Si(111) covered by 1 ML H (one per top Si atom), etch step (*Si)SiH3 + H2O(g) → *SiH + SiH3(OH)(g) (H2O breaking the last Si-Si back bond), 1.15 nm² surface cell by transition-state theory on HSE06-D3(BJ)//r2SCAN+rVV10 (remark: r2SCAN+rVV10 missed its lab check on barriers) -> log10 of the rate in s⁻¹ at which a free site reacts over the barrier with the gas at 1 Torr, 25 °C -20.0, log10 of the rate in s⁻¹ at which a free site reacts over the barrier with the gas at 1 Torr, 250 °C -10.4, log10 of the rate in s⁻¹ at which a free site reacts over the barrier with the gas at 1 Torr, 600 °C -5.3, log10(k/s⁻¹) from the adsorbed state at 25 °C -13.4
a-SiO2 (4.1 OH/nm²), etch step (*O)3Si(OH) + H2O(g) → (*O)2Si(OH)2 + *OH (H2O breaking the Si-O back bond, with a neighbouring group of the surface as the proton's relay), Si site with initial Si-O bond lengths of 1.59, 1.62, 1.64 and 1.65 Å, cleavage of the 1.65 Å bond, 1.45 nm² surface cell by transition-state theory on rev-vdW-DF2//r2SCAN+rVV10 (remark: r2SCAN+rVV10 missed its lab check on barriers; a higher saddle may lie on the way; one patch of a glass that a learned potential made; one site of one small amorphous model; the surface is metastable, as it has a lower form) -> log base 10 of the number of barrier crossings per second per open site from the gas at 25 °C and 1 Torr -10.1, log base 10 of the number of barrier crossings per second per open site from the gas at 250 °C and 1 Torr -5.2, log base 10 of the number of barrier crossings per second per open site from the gas at 600 °C and 1 Torr -2.5, log10(k/s⁻¹) for barrier crossing from the adsorbed state at 25 °C -9.5, log10(k/s⁻¹) for barrier crossing from the adsorbed state at 250 °C -0.5, log10(k/s⁻¹) for barrier crossing from the adsorbed state at 600 °C 4.3